Computed values

crystal	system	functional	remark	result
Si(100)-(2×1), with one Cl on each dimer atom	AsH3 adsorbed, 1.18 nm² cell	ωB97M-V//r2SCAN+rVV10	not checked against measurements	molecular adsorption energy (negative if bound) -0.17 eV
reaction SiCl3F* → SiCl2F* + Cl* on Ru/Si-terminated CsCl-type RuSi(110)	-	RPBE//rev-vdW-DF2	DFT didn't follow the whole path	E_TS − E(gas-phase reactant) 1.39 eV
amorphous SiO2 surface bearing 4.1 OH groups per nm²	reaction O-H* + SiH3(NiPr2) → O-SiH2(NiPr2)* + H2 (SiH3(NiPr2) = (diisopropylamino)silane), slab cell with a surface area of 1.45 nm²	HSE06-D3(BJ)//r2SCAN+rVV10	not checked against measurements; one patch of a glass that a learned potential made; the slab has a lower form	overall energy change of reaction from isolated reactants to isolated products -1.55 eV; ΔE_r for non-interacting reactants going to non-interacting products, with the surface annealed -1.68 eV
vacant O site at the 180° domain wall lying in the (010) plane of the polar o-phase (Pca2₁) of HfO2	opposite tetragonal-mode signs in the two domains, no polar-layer offset (locally Pbca), q = +1, defect at nonpolar parent coordinates (0.25, 0.25, 0.25), 4-coordinate O site, 53 Å² of DW per defect, DW motion with O crossing the cation plane	PBEsol on r2SCAN+rVV10 geometries	not checked against measurements; uncorrected for its images' field, which can attract the wall	barrier to the wall stepping through the defect in the more favorable direction 0.982 eV; barrier to the wall stepping through the defect in the less favourable direction 1.012 eV; overall barrier to wall passage through the defect, lower-barrier direction 1.031 eV; overall DW propagation barrier across the defect site (harder direction) 1.032 eV